DFT results

HISS run on YAuAg (I4mm, tetragonal) finished: density of states within about 0.2 eV of the Fermi level = 0.287 states/eV per atom, mean Fermi velocity = 7.656 10⁵ m/s
GGA-PBEsol run on Rh5Cu4 (I4/mmm, tetragonal) finished: density of states within about 0.2 eV of the Fermi level = 1.528 states/eV per atom
SCAN run on SrAuSn3 (I4mm, tetragonal) finished: density of states within about 0.2 eV of the Fermi level = 0.262 states/eV per atom
DFT-LDA run on Zr4NbN4 (I4/m, tetragonal) finished: density of states within about 0.2 eV of the Fermi level = 0.361 states/eV per atom
LAK run on Pt2PdNiSi4 (Pm, monoclinic) finished: density of states within about 0.2 eV of the Fermi level = 0.254 states/eV per atom
HSE06 hybrid DFT run on CoNi3 (P-6m2, hexagonal), under biaxial strain of +0.5% in the (0001) plane (remark: doubtful: the average over energy may be far from the value at the Fermi level itself, and can even change the other way) finished: density of states within about 0.2 eV of the Fermi level = 0.463 states/eV per atom
TASK run on Zr2IrAu (Pmc21), on the lattice of Zr2NiAu finished: density of states within about 0.2 eV of the Fermi level = 0.531 states/eV per atom
HSE06 hybrid DFT run on B19 TiPt (Pmma, orthorhombic) finished: density of states within about 0.2 eV of the Fermi level = 0.575 states/eV per atom, mean Fermi velocity = 6.211 10⁵ m/s
optB86b-vdW run on Rh3Pt2Ni (P3m1, trigonal) (remark: not the ground state) finished: density of states within about 0.2 eV of the Fermi level = 1.933 states/eV per atom, spin polarisation near the Fermi level = -4.75 %, largest spin moment on one atom = 0.720 μB
PBEsol+D3(BJ) run on Ca2MgAg4Ga3 (P-4m2, tetragonal) finished: density of states within about 0.2 eV of the Fermi level = 0.470 states/eV per atom
GGA-PBEsol run on FePt4Zn (P4/mmm, tetragonal), -4.5% (001) biaxial strain, out-of-plane dimension fixed finished: density of states within about 0.2 eV of the Fermi level = 0.630 states/eV per atom, spin polarisation near the Fermi level = 1.87 %, largest spin moment on one atom = 2.688 μB, orbital moment of the most magnetic element = 0.060 μB, energy relative to the unstrained cell = 114.1 meV/atom, mean in-plane stress, positive in tension = -32.39 GPa
TASK run on UAsSe (P4/nmm) finished: density of states within about 0.2 eV of the Fermi level = 0.846 states/eV per atom, spin polarisation near the Fermi level = 85.12 %, largest spin moment on one atom = 2.481 μB; vs observed: ordered moment = 1.5 μB (ZrSiS type, for U)
MGGAC run on W2CoAl3 (R-3m, rhombohedral), +3% (0001) biaxial strain, out-of-plane dimension fixed finished: density of states within about 0.2 eV of the Fermi level = 0.301 states/eV per atom
r2SCAN meta-GGA run on Nb5Te4 (I4/m), -1% biaxial strain in the (001) plane finished: density of states within about 0.2 eV of the Fermi level = 0.596 states/eV per atom, energy relative to the unstrained cell = 2.286 meV/atom, mean in-plane stress, positive in tension = -1.463 GPa
r2SCAN+rVV10+SOC run on Ba5AuZn4 (P4/mmm, tetragonal), uniaxially strained by +1.5% along [100], zero transverse strain finished: density of states within about 0.2 eV of the Fermi level = 0.863 states/eV per atom
mBEEF run on AuAg2Bi4 (C2/m, monoclinic), in the AuAg2Sn4 lattice finished: density of states within about 0.2 eV of the Fermi level = 0.370 states/eV per atom
r2SCAN+rVV10 run on Au2Ag3NiIn2 (Amm2), on the lattice of Au2Cu3NiIn2 finished: density of states within about 0.2 eV of the Fermi level = 0.315 states/eV per atom
DFT-LDA run on Fe3TlCd2 (P4/mmm) finished: density of states within about 0.2 eV of the Fermi level = 0.984 states/eV per atom, spin polarisation near the Fermi level = -58.14 %, shear modulus (Hill average) = 39.71 GPa, Young's modulus (Hill average) = 107.4 GPa, elastic constant C11 = 192.5 GPa, elastic constant C12 = 69.13 GPa
r2SCAN meta-GGA run on BaIr2Tl5 (Immm, orthorhombic), at a pressure of 1.5 GPa finished: density of states within about 0.2 eV of the Fermi level = 0.450 states/eV per atom
HSE06 hybrid DFT run on MgRhNiIn (F-43m, cubic) finished: density of states within about 0.2 eV of the Fermi level = 0.381 states/eV per atom, mean Fermi velocity = 6.865 10⁵ m/s
r2SCAN meta-GGA run on Ti7Mn2 (C2/m, monoclinic), under biaxial strain of +1.6% in the (001) plane finished: density of states within about 0.2 eV of the Fermi level = 0.918 states/eV per atom, energy relative to the unstrained cell = 6.185 meV/atom, mean in-plane stress, positive in tension = 4.093 GPa
HSE06 hybrid DFT run on WPd (P4/nmm, tetragonal) finished: density of states within about 0.2 eV of the Fermi level = 0.745 states/eV per atom, mean Fermi velocity = 3.643 10⁵ m/s
HSE06 hybrid DFT run on NiCo6Ag (P4/mmm, tetragonal), at a pressure of 3 GPa (remark: doubtful: the cell isn't fully relaxed) finished: density of states within about 0.2 eV of the Fermi level = 0.290 states/eV per atom, spin polarisation near the Fermi level = -37.18 %, largest spin moment on one atom = 2.137 μB
LAK run on hexagonal close-packed Pd finished: density of states within about 0.2 eV of the Fermi level = 2.434 states/eV per atom, mean Fermi velocity = 2.309 10⁵ m/s, energy relative to the bcc structure = -0.060 meV/atom
DFT-LDA run on MnBO3 (R-3c, rhombohedral) finished: density of states within about 0.2 eV of the Fermi level = 0.320 states/eV per atom, spin polarisation near the Fermi level = 59.77 %, largest spin moment on one atom = 3.534 μB
WC run on LaZr2Pb (Cmcm) finished: density of states within about 0.2 eV of the Fermi level = 1.112 states/eV per atom
GAM run on Sc2FeZn4Ge2 (I4/mmm, tetragonal), in the Sc2FeAl4Ge2 lattice finished: density of states within about 0.2 eV of the Fermi level = 0.596 states/eV per atom, spin polarisation near the Fermi level = -40.62 %, largest spin moment on one atom = 2.604 μB
AM05 run on GaCdBi2 (Fm-3m) (remark: doubtful) finished: density of states within about 0.2 eV of the Fermi level = 0.472 states/eV per atom, mean Fermi velocity = 9.920 10⁵ m/s
rSCAN run on Ba2Au5BiSb2 (P-4m2, tetragonal) finished: density of states within about 0.2 eV of the Fermi level = 0.378 states/eV per atom
PBEsol+SOC run on TaNbCo4Al2 (P4/mmm) finished: density of states within about 0.2 eV of the Fermi level = 0.429 states/eV per atom, largest spin moment on one atom = 0.977 μB, largest orbital moment on one atom, in size = 0.044 μB
TM run on AmOBr, sheet, +2.25% biaxial strain in its plane (remark: doubtful) finished: density of states within about 0.2 eV of the Fermi level = 1.372 states/eV per atom, spin polarisation near the Fermi level = 100 %
DFT-LDA run on MgRhCo2C (P4/mmm, tetragonal) (remark: doubtful: the smearing may have much effect on the result) finished: density of states within about 0.2 eV of the Fermi level = 0.936 states/eV per atom, spin polarisation near the Fermi level = -13.83 %, largest spin moment on one atom = 0.205 μB